DFT results

1. octafluorocyclobutane adsorbed on fluorinated monoclinic ZrO2(-111), with 18.0 F per nm², not dissociated, surface concentration 0.75E14 cm-2: r2SCAN+rVV10 (remark: the surface is metastable, as it has a lower form) net Bader charge of the adsorbate 0.00 e, shift in the local vacuum level above the surface upon adsorption -0.19 eV
2. AlH3(N(CH3)3) adsorbed on Mo(110) precovered with 3.6 N(CH3)2 per nm², lateral cell area: 1.12 nm²: rev-vdW-DF2 (remark: the layer rearranges into a higher form than its reference, and a lower one may exist; it may split as it lands) net Bader charge of the adsorbate -0.08 e, work function change upon adsorption, ΔΦ -0.95 eV, largest harmonic frequency of the adsorbed species 3052 cm^-1
3. SiH2CH3 adsorbed on the Si-terminated NiSi2(111) surface precovered with 15.6 Si atoms/nm², lateral cell area: 1.15 nm²: rev-vdW-DF2 (remark: the surface itself rearranges; the layer rearranges into a lower form than its reference) net Bader charge of the adsorbate 0.20 e, work function change upon adsorption, ΔΦ -0.48 eV, largest harmonic frequency of the adsorbed species 3022 cm^-1
4. cyclic CCHCHCHCHCH adsorbed on the Rh(100) surface: rev-vdW-DF2 net Bader charge of the adsorbate -0.25 e, change in work function due to adsorption of one adsorbate per 1.16 nm² -0.76 eV, largest harmonic frequency of the adsorbed species 3068 cm^-1
5. CCCH2O adsorbed on Ir(100): rev-vdW-DF2 net Bader charge of the adsorbate -0.87 e, change in work function due to adsorption of one adsorbate per 1.19 nm² -0.47 eV, largest harmonic frequency of the adsorbed species 2974 cm^-1
6. Hf(NMe2)4 adsorbed on GaN(0001), with three F for every four top Ga atoms, not dissociated, surface concentration 0.95E14 cm-2: r2SCAN+rVV10 (remark: partly dissociated, with a bond stretched by over 18%; the slab has an unscreened polarization field; a bond of the surface opens) net Bader charge of the adsorbate 0.60 e, shift in the local vacuum level above the surface upon adsorption -1.39 eV
7. NH3 adsorbed on a (10-15) ruthenium surface already carrying 1.8 ethylcyclopentadienyl ligands per square nanometer, lateral cell area: 1.69 nm²: rev-vdW-DF2 net Bader charge of the adsorbate 0.09 e, work function change upon adsorption, ΔΦ -0.25 eV, largest harmonic frequency of the adsorbed species 3439 cm^-1
8. SiH3SiH2SiH2 on Co/Si-terminated CoSi(100) with preadsorbed Cp (1.9 nm⁻²), lateral cell area: 1.56 nm²: rev-vdW-DF2 (remark: an adsorbate has partly split) net Bader charge of the adsorbate -0.01 e, work function change upon adsorption, ΔΦ 0.00 eV, largest harmonic frequency of the adsorbed species 2104 cm^-1